Calculated properties

clean Ru(0001) surface, band of the in-plane vibration of H bonded to three Ru (the lower in wavenumber of 2 such; 3 modes per cell) at the reacting site after the step SiH3* → SiH2* + H* (earlier: SiH4 dissociates at its bond to H), in-plane cell area of 1.0 nm² by DFT-PBEsol (remark: not checked against measurements; other bonds also changed, which the equation doesn't show; the product may have lower forms) → IIR per cell (E ⊥ surface) 0.0 km/mol
Co at the Σ9 (221)[1-10] symmetric tilt grain boundary in fcc Rh, sitting substitutionally on Rh positions, solute excess counted as 2.31 solute atoms per nm² by PBEsol + Landauer transport (remark: the same calculation in r2SCAN missed its lab check on pure metals' clean boundaries; the functionals differ widely on the added resistance; what a magnetic solute adds depends strongly on the functional; may not be converged) → spin-up RA product 0.818 fΩ m², specific resistance of the spin-down channel 0.858 fΩ m²
initially bare α-quartz SiO2(0001), closed by siloxane bridges, after adsorbing 3.5 HCl per nm², 1.44 nm² cell by r2SCAN+rVV10 (remark: a rebuilt layer, which a real surface needn't reach) → back-bond scission count per cell 20
wurtzite GaN, Mn on the Ga site paired with a F interstitial, most stable configuration of each charge state by DD-r2SCAN (remark: not checked against measurements) → P_min (q = +1, EF at VBM), lowest principal value of the elastic dipole tensor Pij (P > 0 for expansion) 5.9 eV, middle eigenvalue of the elastic dipole tensor, charge state +1, EF at the valence band maximum (positive for lattice expansion) 9.0 eV, largest eigenvalue of the defect force-dipole tensor at charge +1, with the Fermi level at the valence band edge (positive when the defect expands the lattice) 10.7 eV